First-principles data

hexagonal NbNi₃ (0001) (P6₃/mmc, No. 194), 6.4 Å film | r2SCAN+rVV10 | surface energy: 2.6 J/m²
MgHfNiCu (F-43m), (110) surface, 6.6 Å film | r2SCAN | surface energy: 1.6 J/m²
monoclinic WAlO₄ (110) (C2/m, No. 12), 14.5 Å film | r2SCAN+rVV10 | surface energy: 1.9 J/m²
Gd2B3C2 (Cmmm), (010) surface, 20.5 Å film | SevenNet-l3i5 (machine-learned potential) | surface energy: 2.6 J/m²
tetragonal TbRh₂Ge₂ (100) (I4/mmm, No. 139), 8.2 Å film | LDA+U (remark: doubtful: it includes the strain energy of another functional's geometry) | surface energy: 1.9 J/m²
trigonal Y₂CuAl₃ (112̄0) (P3m1, No. 156), 4.4 Å film | HSE06 (remark: doubtful: it includes the strain energy of another functional's geometry) | surface energy: 1.4 J/m²
rhombohedral Ba₂CuZn (112̄0) (R3m, No. 160), 8.9 Å film | HSE06 (remark: doubtful: it includes the strain energy of another functional's geometry) | surface energy: 0.5 J/m²
V11Ir (Immm), (001) surface, 18.7 Å film | SevenNet-0 (machine-learned potential) | surface energy: 2.6 J/m²
Cs2AgIrCl6 (Fm-3m), (110) surface, 7.1 Å film | r2SCAN | surface energy: 0.3 J/m²
In3AsSb2 (C2/m), (100) surface, 9.1 Å film | SG4 (remark: doubtful: it includes the strain energy of another functional's geometry) | surface energy: 0.4 J/m²
tetragonal Zr₂RuZn (110) (P4/mmm, No. 123), 4.6 Å film | HSE06 (remark: doubtful: it includes the strain energy of another functional's geometry) | surface energy: 1.8 J/m²
YZnSn2 (P4/nmm), (100) surface, 8.6 Å film | r2SCAN+SOC (remark: doubtful: it includes the strain energy of another functional's geometry) | surface energy: 0.9 J/m²
D022 VPd3 (I4/mmm), (100) surface, 7.6 Å film | MEAM (force field) (remark: not the ground state) | surface energy: 2.2 J/m²
tetragonal ScFe₄As₂ (100) (P4₂/mnm, No. 136), 6.9 Å film | r2SCAN (remark: doubtful) | surface energy: 1.5 J/m²
trigonal BaCaAu₂As₂ (112̄0) (P3̄m1, No. 164), 4.5 Å film | MS1 (remark: doubtful: it includes the strain energy of another functional's geometry) | surface energy: 0.8 J/m²
hexagonal Ti₆PtTe₂ (101̄0) (P6̄2m, No. 189), 6.2 Å film | PET-MAD-S 1.6 (machine-learned potential) | surface energy: 1.3 J/m²
CuAuSn (F-43m), (110) surface, 10.7 Å film | PET-MAD-S 1.6 (machine-learned potential) | surface energy: 0.9 J/m²
orthorhombic CsRbAuP (010) (Ama2, No. 40), 11.4 Å film | PET-MAD-S 1.6 (machine-learned potential) | surface energy: 0.4 J/m²
hexagonal LiTaO₂ (112̄0) (P6₃/mmc, No. 194), 7.2 Å film | SevenNet-0 (machine-learned potential) | surface energy: 1.6 J/m²
Cs2KRhCl6 (Fm-3m), (110) surface, 14.9 Å film | MACE-MPA-0 (machine-learned potential) | surface energy: 0.2 J/m²
hexagonal VNi₃ (101̄0) (P6₃/mmc, No. 194), 8.5 Å film | r2SCAN+rVV10 | surface energy: 2.9 J/m²
YSc2N (R-3m), (11-20) surface, 9.7 Å film | SevenNet-0 (machine-learned potential) | surface energy: 0.9 J/m²
trigonal AgAl₅ (101̄0) (P3̄m1, No. 164), 7.4 Å film | r2SCAN | surface energy: 0.9 J/m²
rhombohedral MnHfF₆ (101̄0) (R3̄, No. 148), 6.7 Å film | CHGNet 0.3.0 (machine-learned potential) | surface energy: 0.3 J/m²